Simulation summary

Hf0.5Zr0.5O2:Ce (12.5 cat%) in the monoclinic P21/c phase, zero pressure, one Hf14Zr14Ce4O64 SQS by r2SCAN => mean strain-clamped static permittivity, electronic plus ionic 20.7, lowest principal static dielectric constant at constant strain 17.8, middle eigenvalue of the static dielectric tensor at fixed strain 21.2, largest eigenvalue of the static dielectric tensor at fixed strain 23.3